DFT results

Lu2TaNbO8 (I-4m2) | DFT (r2SCAN) | energy of mixing from LuNbO4 and LuTaO4 in the I41/amd structure 0.064 meV/atom | hole mass (harmonic mean over directions) 1.533 m_e